Calculated properties

compound  system  method  Bader charge of the V atom (defect charge +4) [e]  Bader charge of the V atom (defect charge +3) [e]  Bader charge of the V atom (defect charge +2) [e]  Bader charge of the V atom (defect charge 0) [e]  Bader charge of the V atom (defect charge -1) [e]  Bader charge of the V atom (defect charge -2) [e]
ferroelectric lithium tantalate  vanadium-for-Ta substitution  r2SCAN  2.30  2.32  2.34  2.37  2.22  1.98